First-principles data

According to r2SCAN, SrNi₃Zn₂ in P6/mmm has an absorption of a small sphere in water (400 to 700 nm) of 23 μm²/μm³ and an absorption of a small sphere in water (700 to 1350 nm) of 4.6 μm²/μm³. According to r2SCAN, RaSr₃Ti₄O₁₂ in P4/mmm has an electrons per atom (filled shells, Ti 3d) of 2.0, a band centre from the valence band top (filled shells, Ti 3d) of -3.24 eV, an electrons per atom (filled shells, O 2p) of 5.1 and a band centre from the valence band top (filled shells, O 2p) of -2.19 eV. According to r2SCAN, YRh6Si4 in P-6m2 has a bulk modulus of 220 GPa. According to r2SCAN+rVV10, CsCaTbCl₆ in P312 has a distance to the next valence band of 0.00 eV. According to r2SCAN, Rb3AuH4 in Pmmn has an electron effective mass of 0.47 electron masses. At the r2SCAN level, La₄Pd₉Al₂₄ in P1̄ shows an electrons per atom (filled shells, Al 3p) of 2.1 and a band centre from the Fermi level (filled shells, Al 3p) of -3.37 eV. At the r2SCAN+rVV10 level, Cs₃Y₂I₉ in P6₃/mmc shows a formation energy of -1.73 eV per atom. At the r2SCAN+rVV10 level, C5H14N2O7Se2V in P21 shows an other spins edge below the valence band top of 2.01 eV and an other spins edge above the conduction band bottom of 0.12 eV.